Simulation summary

Within PBEsol on rescaled r2SCAN geometries (VASP), N on Sb's site at the intrinsic stacking fault on (111) in InSb (space group F-43m) (charge 0, relative to its site in the bulk) (remark: not checked against measurements; the reference site may not be converged) is found to have an E_site (hexagonal stacking, 0.5 Å from the fault midplane toward the anion face) of 0.011 eV and an E_seg (hexagonal stacking, 3.3 Å from the fault midplane toward the cation face) of 0.014 eV.
Within r2SCAN (VASP), S_Si at a triple Shockley stacking fault (3SSF) of type (5,3) on (0001) in carborundum (space group P6_3mc) (4H polytype, Zhdanov numbers counted towards the Si face, charge 0, relative to its cubic site in the bulk) (remark: not checked against measurements; a lower structure may be missing) is found to have an E_site (cubic stacking, 0.9 Å from the fault midplane toward the anion face) of -0.142 eV, an E_seg (hexagonal stacking, 1.6 Å from the fault midplane toward the cation face) of -0.012 eV, an E_site (cubic stacking, 3.5 Å from the fault midplane toward the anion face) of -0.121 eV, an E_seg (cubic stacking, 4.1 Å from the fault midplane toward the cation face) of -0.043 eV and an E_seg (hexagonal stacking, 14.2 Å from the fault midplane toward the cation face) of 0.025 eV.
Within r2SCAN (VASP), Nb substituting for Ru at an intrinsic stacking fault (ISF) on (111) in elemental ruthenium (space group Fm-3m) (relative to its site in the bulk) (remark: not checked against measurements) is found to have a relative energy of the site with local hexagonal stacking at a distance of 1.1 Å from the middle of the fault of 0.180 eV, an E_seg (cubic stacking, 3.2 Å from the fault midplane) of 0.040 eV, an E_seg (cubic stacking, 5.4 Å from the fault midplane) of -0.046 eV and an E_seg (cubic stacking, 9.8 Å from the fault midplane) of 0.005 eV.
Within r2SCAN (VASP), the Pd interstitial at an extrinsic (111) SF in germanium (space group Fd-3m) (charge 0, relative to its lowest site in the bulk) (remark: not checked against measurements) is found to have a segregation energy at a site with 6 germanium neighbours, 0.1 Å from the fault centre of -0.010 eV, a segregation energy at a site with 6 germanium neighbours, 1.8 Å from the fault centre of -0.105 eV, a segregation energy at a site with 6 germanium neighbours, 4.7 Å from the fault centre of -0.106 eV, a segregation energy at a site with 6 germanium neighbours, 8.6 Å from the fault centre of 0.018 eV, a segregation energy at a site with 6 germanium neighbours, 9.9 Å from the fault centre of 0.009 eV and a segregation energy at a site with 4 germanium neighbours, 10.3 Å from the fault centre of 0.085 eV.
Sn substituting for Ag at an intrinsic stacking fault (ISF) on (111) in metallic silver (space group Fm-3m) (relative to its site in the bulk) was studied in PBEsol on rescaled r2SCAN geometries (VASP) (remark: not checked against measurements), where its relative energy of the site with local hexagonal stacking at a distance of 1.2 Å from the middle of the fault equals -0.063 eV and its E_seg (cubic stacking, 3.6 Å from the fault midplane) equals -0.027 eV.
Cd substituting for Al at an intrinsic stacking fault (ISF) on (111) in aluminium (space group Fm-3m) (relative to its site in the bulk) was studied in r2SCAN (VASP) (remark: not checked against measurements), where its relative energy of the site with local hexagonal stacking at a distance of 1.2 Å from the middle of the fault equals -0.018 eV, its E_seg (cubic stacking, 3.5 Å from the fault midplane) equals 0.028 eV, its E_seg (cubic stacking, 5.8 Å from the fault midplane) equals -0.003 eV and its E_seg (cubic stacking, 10.4 Å from the fault midplane) equals -0.002 eV.
Within GGA-PBEsol, the solute W on the (100) surface of Cu (space group Fm-3m) (unreconstructed, with the step along [011], on the vicinal (9 -1 1) surface with terraces 11.4 Å wide, one W per 7.6 Å of step, relative to W in place of a top-layer Cu atom in the terrace's middle) (remark: not checked against measurements) is found to have a substitutional site energy at a step-edge Cu position of 0.33 eV, a substitutional site energy at a surface-layer Cu position at the step bottom of -0.74 eV, a site energy of the solute adsorbed at the step, with a bulk reservoir for the extra copper atom of 1.09 eV and a site energy of the solute adsorbed on the terrace, with a bulk reservoir for the extra copper atom of 1.97 eV.
Si replacing Ga at the coherent twin interface with (111) twin plane in gallium monophosphide (space group F-43m) (a rotation twin, charge +1, relative to its site in the bulk on the polar fault's lower-energy side) was studied in r2SCAN (VASP) (remark: not checked against measurements; uncertain by about 0.005 eV from the potential step across the fault), where its E_site (hexagonal stacking, 1.2 Å from the fault midplane toward the anion face) equals 0.014 eV, its E_seg (cubic stacking, 2.0 Å from the fault midplane toward the cation face) equals -0.013 eV, its E_site (cubic stacking, 4.3 Å from the fault midplane toward the anion face) equals 0.001 eV, its E_seg (cubic stacking, 5.1 Å from the fault midplane toward the cation face) equals 0.001 eV and its E_site (cubic stacking, 7.5 Å from the fault midplane toward the anion face) equals 0.001 eV.
Within HSE06 on r2SCAN geometries (VASP), interstitial He at the intrinsic stacking fault on (111) in Si (space group Fd-3m) (charge 0, relative to its lowest site in the bulk) (remark: not checked against measurements) is found to have a segregation energy at a site with 6 silicon neighbours, 1.6 Å from the fault centre of -0.323 eV.
Be replacing Ga at the coherent twin interface with (111) twin plane in gallium monoarsenide (space group F-43m) (a rotation twin, charge -1, relative to its site in the bulk on the polar fault's lower-energy side) was studied in PBEsol on rescaled r2SCAN geometries (VASP) (remark: not checked against measurements; uncertain by about 0.005 eV from the potential step across the fault), where its E_site (hexagonal stacking, 1.2 Å from the fault midplane toward the anion face) equals 0.031 eV, its E_seg (cubic stacking, 2.0 Å from the fault midplane toward the cation face) equals 0.011 eV and its E_site (cubic stacking, 4.5 Å from the fault midplane toward the anion face) equals -0.001 eV.
Within HSE06 on r2SCAN geometries (VASP), Mg substituting for In at an intrinsic stacking fault (ISF) on (111) in indium monophosphide (space group F-43m) (charge -1, relative to its site in the bulk on the polar fault's lower-energy side) (remark: not checked against measurements; uncertain by about 0.005 eV from the potential step across the fault) is found to have an E_seg (hexagonal stacking, 0.4 Å from the fault midplane toward the cation face) of 0.010 eV and an E_site (hexagonal stacking, 3.0 Å from the fault midplane toward the anion face) of -0.005 eV.
Within PBEsol on rescaled r2SCAN geometries (VASP), Ta substituting for Al at the (111) antiphase boundary in scandium trialuminide (space group Pm-3m) (with a shift of 1/2[1-10], relative to its site in the bulk) (remark: not checked against measurements) is found to have a site energy at 1.1 Å from the fault center with 8 Al and 4 Sc neighbors of -0.174 eV and a site energy at 1.1 Å from the fault center with 9 Al and 3 Sc neighbors of -1.291 eV.
Within r2SCAN+rVV10 on rescaled PBEsol geometries, the Au impurity on the (111) surface of nickel (space group Fm-3m) (unreconstructed, with the B step (close-packed, with a triangular microfacet), on the vicinal (332) surface with terraces 11.3 Å wide, one Au per 7.3 Å of step, relative to Au in place of a top-layer Ni atom in the terrace's middle) (remark: not checked against measurements) is found to have a substitutional site energy at a step-edge Ni position of -0.25 eV, a substitutional site energy at a surface-layer Ni position at the step bottom of 0.60 eV, a site energy of the solute adsorbed at the step, with a bulk reservoir for the extra nickel atom of -0.01 eV and a site energy of the solute adsorbed on the terrace, with a bulk reservoir for the extra nickel atom of 0.56 eV.
Within PBEsol on rescaled r2SCAN geometries (VASP), In on B's site at the coherent twin boundary on (111) in BAs (space group F-43m) (a rotation twin, charge 0, relative to its site in the bulk) (remark: not checked against measurements) is found to have an E_site (hexagonal stacking, 1.1 Å from the fault midplane toward the anion face) of -0.145 eV and an E_seg (cubic stacking, 1.7 Å from the fault midplane toward the cation face) of -0.110 eV.
Cd replacing Au at the coherent twin interface with (111) twin plane in gold (space group Fm-3m) (relative to its site in the bulk) was studied in RPBE on rescaled r2SCAN geometries (VASP) (remark: not checked against measurements), where its relative energy of the site with local hexagonal stacking at a distance of 0.0 Å from the middle of the fault equals -0.022 eV and its E_seg (cubic stacking, 2.4 Å from the fault midplane) equals -0.014 eV.
Zr substituting for Al at an intrinsic stacking fault (ISF) on (111) in aluminium nitride (space group F-43m) (charge +1, relative to its site in the bulk on the polar fault's lower-energy side) was studied in PBEsol on rescaled r2SCAN geometries (VASP) (remark: not checked against measurements; uncertain by about 0.02 eV from the potential step across the fault), where its E_seg (hexagonal stacking, 0.3 Å from the fault midplane toward the cation face) equals 0.198 eV, its E_site (hexagonal stacking, 2.2 Å from the fault midplane toward the anion face) equals 0.478 eV and its E_seg (cubic stacking, 2.8 Å from the fault midplane toward the cation face) equals -0.047 eV.
Bi substituting for As at an intrinsic stacking fault (ISF) on (111) in indium monoarsenide (space group F-43m) (charge 0, relative to its site in the bulk) was studied in PBEsol on rescaled r2SCAN geometries (VASP) (remark: not checked against measurements), where its E_site (hexagonal stacking, 0.4 Å from the fault midplane toward the anion face) equals -0.007 eV and its E_seg (hexagonal stacking, 3.1 Å from the fault midplane toward the cation face) equals -0.005 eV.
Sb replacing P at the coherent twin interface with (111) twin plane in boron monophosphide (space group F-43m) (a rotation twin, charge 0, relative to its site in the bulk) was studied in HSE06 on r2SCAN geometries (VASP) (remark: not checked against measurements), where its E_seg (hexagonal stacking, 1.0 Å from the fault midplane toward the cation face) equals -0.120 eV and its E_site (cubic stacking, 1.6 Å from the fault midplane toward the anion face) equals -0.030 eV.